DFT results

- Zr2RuHg [P4/mmm]: PET-OMat-S (machine-learned potential) (remark: without LO-TO splitting) highest-frequency Γ mode without LO–TO splitting 208 cm⁻¹
- Ba4S3O [C2/m]: PET-MAD-S 1.6 (machine-learned potential) (remark: without LO-TO splitting) highest-frequency Γ mode without LO–TO splitting 282 cm⁻¹
- Cs6Au4BrCl [I4/mmm]: PET-MAD-S 1.6 (machine-learned potential) Voigt–Reuss–Hill shear modulus 8.08 GPa, Young's modulus (Voigt–Reuss–Hill average) 20.19 GPa, maximum phonon frequency at Γ (simulation cell) 105.0 cm⁻¹, mixing energy relative to Cs3Au2Br and Cs3Au2Cl in the P4/mmm structure 2.028 meV per atom, Voigt-Reuss-Hill Poisson ratio ν_VRH 0.249, vL (polycrystal) 1.986 km/s
- GaSc4N5 [I-4]: HISS K0 166 GPa
- stannite-type Cu2CdSnSe4: GGA-PBEsol C44 29.48 GPa, Voigt-Reuss-Hill Poisson ratio ν_VRH 0.347, vL (polycrystal) 3.953 km/s, transverse sound velocity vt of the polycrystalline aggregate 1.915 km/s, ΘD (elastic) 221.9 K
- YInSTe [R3m]: r²SCAN harmonic mean of the directional hole effective masses 0.321 m₀
- Li2Te [P6_3/mmc]: LDA calculated minimum direct band gap 2.398 eV
- stannite-type Ag2ZnSnS4, +1% (110) biaxial strain, out-of-plane dimension fixed: vdW-DF3-opt1 strain energy per atom 1.270 meV per atom, mean in-plane stress (negative in compression) 1.443 GPa